Calculated properties

When orthorhombic Cd7Pt2Gd (space group Pmmm, no. 47) is calculated with r2SCAN meta-GGA, the E_f is -0.28 eV per atom.